Calculated properties

DFT (r2SCAN) gives Al2Pt [Fm-3m] (fluorite-type structure, uniaxial strain normal to (100), lateral lattice fixed) a volume change at 1.2% tensile strain of 1.2 %, a volume change at 3% tensile strain of 3.0 %, a volume change at 6% tensile strain of 6.0 %, a volume change at 9% tensile strain of 9.0 %, a volume change at 12% tensile strain of 12.0 % and a volume change at 15% tensile strain of 15.0 %.
PBEsol ΔSCF on r²SCAN+rVV10 geometries gives an O atom (in OH; bonded to H, and to Pt of the surface) of reacted acetic acid (split into C2H3O (on O and Pt) and OH (on Pt)) on 0.25 ML O(fcc)/Pt(111)-(2×2) (areal coverage of 0.94 per square nanometer) (remark: not checked against measurements; other products may be lower) an O 1s BE shift (adsorbate-free surface WF added, ref. O bound to H and C in AcOH gas) of -4.79 eV.
optB86b-vdW gives bilayer WSSe with the S–S interface (Se–W–S/S–W–Se) and AbA BcB stacking (biaxial strain ε = -4%, site order: bottom to top, uppercase = anion) (remark: not checked against measurements) an E_VBM − E_vac (top side) of -5.037 eV and a vacuum-aligned CBM (top-side vacuum reference) of -3.715 eV.
r²SCAN+rVV10 predicts that Sr single atom + V_S(top) + V_S(bottom), nearest pair, in free-standing 1T-HfS2 monolayer (at its landing site) (remark: the spin state depends on the k-mesh) has a Hirshfeld spin moment of Sr of 0.04 μB and a total magnetic moment of 2 μB.
r²SCAN+rVV10 predicts that the band of the bend of CH bonded to two C, Pt and Ru (mixed with the C-C stretch of CH bonded to two C, Pt and Ru; the 2nd highest in wavenumber of 8 such; 2 modes per cell) at the reacting site after the step Pt(MeCp)Me3 → C9H15Pt* + H* (Pt(MeCp)Me3 dissociates at a C-H bond of the ring's methyl) on Ru(0001) with no preadsorbed species (1.0 nm² surface cell) (remark: not checked against measurements; the product may have lower forms) has an integrated IR absorption intensity per cell, polarised along the surface normal of 2.7 km/mol.
PBEsol ΔSCF on r²SCAN+rVV10 geometries predicts that a Si atom (bonded to 3 C and N; Si-C 1.85 to 1.89 Å, Si-N 1.89 Å) of intact adsorbed SiMe3(NHSiMe3) on clean β-Si3N4(0001) surface (areal coverage of 0.67 per square nanometer) (remark: not checked against measurements; the surface is metastable, as it has a lower form; at best metastable, as a reacted form is lower) has a shift in Si 2p3/2 binding energy relative to Si bonded to N and 3 C in SiMe3(NHSiMe3) gas of 1.35 eV.
r²SCAN+rVV10 gives one CH4 molecule in a-TiSi2O6 (energetically preferred site in one glass model, centered 3.01 Å from the nearest atom of the unperturbed network, closest approach H–O at 2.42 Å) (remark: not checked against measurements; a learned potential made the glass) an E(host + dissolved gas) − E(host) − E(free gas) of -0.31 eV and a vibrational zero-point contribution to the solution energy E_sol of 0.05 eV.
r²SCAN with semicore states gives a Zn atom (bonded to 4 O at 1.90 to 2.00 Å) in amorphous oxide with a metal composition of In:Ga:Zn = 1:4:1 (melt-quench model no. 5, without defects) (remark: such values missed their lab check; a learned potential made the glass) a zinc-67 quadrupolar coupling C_Q of -14.1 MHz.
RPBE//rev-vdW-DF2 gives the surface reaction (CH3)3CNH2(ads) → CH3C(CH2)(CH3)NH2(ads) + H(ads) on Cp-covered Mo(110) (2.3 Cp nm⁻²) (supercell area of 1.75 nm²) (remark: the reactant is unbound in this method, so this means little) an activation energy (E_a) relative to the adsorbed reactant state of 1.03 eV.
DFT (PBEsol) predicts that the band of the bend of OH bonded to Si (the lower in wavenumber of 2 such; one mode per cell) at the reacting site after the step O-H* + SiMe3(NC4H8) → O-SiMe2(NC4H8)* + CH4 on OH-terminated α-cristobalite SiO2(101) with 4.9 single Si-OH groups per nm² (1.6 nm² surface cell) (remark: not checked against measurements; the product may have lower forms; rough, from few k-points) has an IR band intensity per simulation cell (sum over both field directions parallel to the surface) of 7.6 km/mol.
DFT (r2SCAN) predicts that the Be_Ga-Si_In associate in CuAu-I ordered In0.5Ga0.5As [P-4m2] (In and Ga in alternate (001) planes (the real alloy is mostly random), charge 0, C1 symmetry, local vibrational mode: the 5th highest of 6) has an ω_harm of 349 cm⁻¹ and an ω_harm (defect ²⁸Si → ³⁰Si) of 340 cm⁻¹.
DFT (r2SCAN) gives an H interstitial near where Al2O3 meets the (0001) face of Al0.25Ga0.75N (4.8 Å inside the amorphous Al2O3 from interface 1, where it meets the Ga face (0001) of Al0.25Ga0.75N, charge +1 geometry bonded to 1 O, charge -1 geometry bonded to 1 Al) (remark: one site in one model; shallow levels aren't counted) a lowest-energy charge state with the Fermi level at the Al0.25Ga0.75N valence band edge of 1 e and an equilibrium charge state with E_F at the conduction band edge of Al0.25Ga0.75N of -1 e.
ωB97X-D3(BJ) predicts that the transition state of the gas-phase ligand exchange Mo(CH2CHCH2)Cp(CO)2 + AlH(CH3)2 → MoHCp(CO)2 + Al(CH2CHCH2)(CH3)2 (step 1 of 2 on the singlet surface) has a r(Al–C) for the bond made in the reaction of 2.16 Å and a Mayer bond order of the new Al–C bond made by the reaction of 0.52.
harmonic transition-state theory on RPBE//rev-vdW-DF2 gives SiH3N(CH3)2(ads) → SiH2N(CH3)2(ads) + H(ads) on Si-terminated CoSi2(111), N(CH3)2-precovered at 3.6 nm⁻² (supercell area of 1.12 nm²) (remark: may be too fast, as any rise to the separated fragments isn't counted) a log10 γ (reaction probability per gas-phase collision with the surface, no blocking by the layer, 300 °C) of -18.5.
hybrid DFT (HSE06) predicts that interstitial Au in stibnite Sb2S3 [Pnma] (remark: a lower state may be missing; a charge may not be stable; this method missed its lab check) has an upper limit of the stable charge-state range of 3 e.
binary-encounter-Bethe (BEB) theory on G0W0 levels//ωB97X-D3(BJ) gives gaseous InCl2(dmp) (name: dichloro(3-dimethylaminopropyl)indium) (remark: this method missed its lab check) a peak electron-impact TICS of 27.5 Å².
DD-r²SCAN predicts that Pt_Mg in rocksalt MgO (spin magnetic moments of 0 and 1 μB in charge states +2 and +1, respectively) (remark: the carrier changes its orbital on the way; from an extrapolated curve; such barriers missed their lab check, and real ones can be far lower) has a classical electron-capture energy barrier from the crossing of the configuration-coordinate curves, initial charge +2 of 1.53 eV.
r²SCAN-D4/SMD//B3LYP-D4 with no outer waters predicts that the aqueous conversion of [Y(C3H2O4)2(H2O)5]⁻ (square antiprismatic, singlet, ligand bound by 3 carboxyl O) to [Y(C3H2O4)2(H2O)6]⁻ (dodecahedral, singlet, ligand bound by 2 carboxyl O) (balanced by liquid water; ligand, in any protonation state: malonate) (remark: not checked against measurements) has a standard Gibbs energy difference (products − reactants) at 25 °C of 16.0 kJ mol⁻¹.
DFT (r2SCAN) predicts that a Ga atom (bonded to 4 O; 2.75 Å from the defect) at interstitial H (charge -1; as H on metal; nearest metals Ga at 1.6 Å, Zn at 2.6 Å, Ga at 2.8 Å, Zn at 2.9 Å and In at 3.0 Å) in amorphous oxide with a metal composition of In:Ga:Zn = 1:2:1 (remark: such values missed their lab check; a learned potential made the glass; usually not the lowest form at this charge; includes a lasting rearrangement of the glass; the sign means little, as η is near 1) has a gallium-71 quadrupolar coupling C_Q of 19.3 MHz and an asymmetry η_Q of the quadrupole coupling tensor of 0.98.
harmonic transition-state theory on rev-vdW-DF2 predicts that the surface reaction SiH2Cl2* → SiHCl2* + H* on the silicon-terminated (111) face of C54-phase TiSi2 at an initial CH3CH(CH3)O coverage of 4.4 per nm² (supercell area of 1.36 nm²) (remark: this method missed its lab check on clean surfaces' barriers; the layer has a lower arrangement that the search missed; the surface itself rearranges; counts from the reactant's rearranged layer; the top may be too high, as its layer is in a higher form than the reactant's; the search may have missed a lower arrangement of the layer; getting through the layer probably has a higher barrier) has a log10 γ (reaction probability per gas-phase collision with the surface, no blocking by the layer, 300 °C) of -12.2.
PBEsol ΔSCF on r²SCAN geometries gives Sb_Al in rhombohedral AlLaO3 [R-3c] (charge +2, atom: O with 1 Al at 1.93 Å, 1 Sb at 1.95 Å and 4 La at 2.54 to 3.04 Å, 1.9 Å from the defect) (remark: such values missed their lab check) a ΔBE(O 1s) vs. defect-free bulk of 1.09 eV.
r²SCAN with a full core hole gives an O atom (neighbours In at 2.12 Å (which has 5 O), In at 2.13 Å (5 O), In at 2.42 Å (5 O), In at 2.49 Å (6 O); 2.44 Å from the defect) at an O vacancy (charge +2; the missing O was bonded to 4 In; nearest metals In at 2.4 Å, In at 2.4 Å, In at 2.7 Å, In at 2.9 Å and Zn at 3.6 Å) in amorphous oxide of In and Zn in the atomic ratio 2:1 (broadened by 1 eV, energy scale aligned to the experimental peak of ZnO) (remark: not checked against measurements; a learned potential made the glass) an O K-edge σ_abs at peak 1 of 3 of 0.98 Mb, an O K-edge absorption cross section at the 2nd of 3 peaks of 0.73 Mb and a peak absorption cross section σ_peak at the oxygen K edge (3rd peak out of 3) of 0.36 Mb.
rev-vdW-DF2 gives an ordered monolayer of the amine C18H39N (R-NH2 → RNH2*, R = octadecyl) on bare Ir(111) (4.49 molecules per nm², 2 per cell) (remark: this kind of calculation missed its lab check; such changes were mostly too negative) a WF shift vs. uncoated substrate of -3.45 eV.
one-shot HSE06 on r²SCAN+rVV10 orbitals and geometries predicts that an unsupported 6-cation-layer ZrO2 (110) slab cleaved from the tetragonal P42/nmc phase (hkl in the 3.6 × 3.6 × 5.2 Å cell setting, O → 2 Cl substitution at a coverage of 1 per 26 Å² on each surface) (remark: not checked against measurements; the bare film is only metastable; it may have no barrier to the lower form; only metastable) has a reaction energy relative to the bare film per O replaced by 2 Cl, consuming HCl and releasing H2O (negative if favorable) of -1.233 eV and an ionization energy shift with respect to the bare film (referenced to the bulk band edge, average of both faces) of 0.91 eV.
rev-vdW-DF2 predicts that the band of the O-H stretch of weakly hydrogen-bonded OH bonded to Ga and In (one mode per cell) at the reacting site after the step O-H* + O-Si(SiCl3)Cl2* → (O)2Si(SiCl3)Cl* + HCl (earlier: Si2Cl6 binds at O-H and loses Cl as HCl; SiCl3 = trichlorosilyl) on a-InGaZnO4 (6.9 OH/nm²) (1.2 nm² surface cell) (remark: such values missed their lab check in r2SCAN+rVV10; one small patch, and a learned potential made the glass; the product may have lower forms) has a harmonic vibrational wavenumber ν̃ of 3577 cm⁻¹.
DD-RSH-CAM gives P_i in luzonite Ga0.75Al0.25As [P-43m] (atomically ordered alloy) a nearest-neighbor P-Ga distance (charge state +1) of 2.25 Å, a nearest-neighbor P-As distance (charge state 0) of 2.26 Å and a nearest-neighbor P-Ga distance (charge state -1) of 2.25 Å.
r²SCAN+rVV10 predicts that an unsupported 6-cation-layer HfO2 (101) slab cleaved from the tetragonal P42/nmc phase (2 adsorbed H2O per face per 45 Å² surface unit cell, indices based on a 3.6 × 3.6 × 5.2 Å unit cell) (remark: not checked against measurements; it may have no barrier to the lower form; only metastable) has an excess energy over the bulk monoclinic (P21/c) polymorph and free H2O molecules at 0 K of 222.1 meV per cation and an energy relative to the most stable structure found for this film of 19 meV per cation.
r²SCAN on r²SCAN+rVV10 geometries gives Fe-doped 2H-WSe2 (P63/mmc) with 4.17% of W sites substituted (6.7×10²⁰ cm⁻³) (layered bulk crystal, neutral dopants repeated periodically, lattice constants of the undoped crystal (r2SCAN+rVV10), site symmetry -6m2, SOC excluded) (remark: not checked against measurements; another form is close in energy, and other methods may prefer it; the valence band edge is ill-defined) a calculated average energy of the next-to-lowest majority-spin dopant-induced band in the gap, from the valence band edge of 0.53 eV, a calculated E_min − E_VBM of the second-lowest majority-spin impurity band in the gap of 0.39 eV, a calculated E_top − E_VBM of the second-lowest majority-spin impurity band in the gap of 0.71 eV, a filling fraction of the second-lowest in-gap impurity band in the majority-spin channel of 0.0 %, an on-site Fe contribution to the second-lowest majority-channel impurity band in the forbidden gap of 6 % and a weight of the second-lowest majority-spin in-gap impurity band on the atoms neighboring Fe of 14 %.
rev-vdW-DF2//r²SCAN+rVV10 gives the reaction SiH2Cl* → SiHCl* + H* (decomposition of an adsorbed fragment; the group's H moves to a surface Si atom that is three or more bonds from its site, and its Si atom bonds to a surface Si atom that is two bonds from its site) at the two atoms of one dimer (Si-SiH2Cl and Si-Cl) on otherwise clean Si (001)-2×1 surface with +3.0% in-plane lattice strain (2.51 nm² supercell) (remark: not checked against measurements; a bare dimer is flat rather than buckled in some state; on this stretched face a flat dimer may be lower; the reference surface relaxed to a lower form) an E_rxn of -0.69 eV and a reaction energy into the product at the optimal site identified of -0.56 eV.
transition-state theory with Eckart tunneling on PBE0-D3(BJ)//ωB97X-D3(BJ) predicts that the gas-phase ligand exchange Cu(P(CH3)3)(acac) + SiH2Cl2 → Cu(P(CH3)3)Cl + SiH2ClOC(CH3)(CHC(CH3)(O)) (acac: acetylacetonate) (remark: not checked against measurements; overstated, as the saddle lies below the reactants) has a log₁₀[k_∞(100 °C)/(cm³ molec⁻¹ s⁻¹)] of -17.7, a log₁₀[k_∞(200 °C)/(cm³ molec⁻¹ s⁻¹)] of -17.5, a log₁₀[k_∞(300 °C)/(cm³ molec⁻¹ s⁻¹)] of -17.3 and a log₁₀[k_∞(400 °C)/(cm³ molec⁻¹ s⁻¹)] of -17.2.
rev-vdW-DF2 predicts that an ordered monolayer of the phosphonic acid C11H23O3P (R-PO(OH)2 → RPO3H* + ½ H2, R = undec-10-enyl) on bare (111)-oriented aluminum surface (Γ = 3.63 molecules nm⁻², 1/cell) has a number of tail bonds in the gauche conformation of 0 per cell, an average number of bonds between adsorbate and surface, N_b of 2 per molecule and an average length of the bonds between the molecule's oxygen and surface aluminum of 1.94 Å.
r²SCAN-D4/SMD//B3LYP-D4 gives the aqueous cleavage of the Sn-O bond of Sn(OH)3-OZn(OH)(H2O)2 (a cluster model of an oxide of In, Ga, Zn or Sn, such as IGZO or ITO) by oxalic acid (explicit solvation by 3 further H2O, 1 mol dm⁻³ etchant, mechanism in which the metal first coordinates the new ligand) (remark: this method missed its lab check; includes the metal's uptake of water; the metal may hold too few waters; forms with a further bridge, which can be much lower, were left out) a relative free energy of the product complex (PC) at 25 °C, with the sum of the isolated reactants set to zero of -173.8 kJ mol⁻¹.